First-principles data

At the r²SCAN level, Co5NbTa2Ti2 (space group P4/mmm) ((110) in-plane biaxial strain of -1.5%) shows a density of states within about 0.2 eV of the Fermi level of 1.089 states/eV per atom.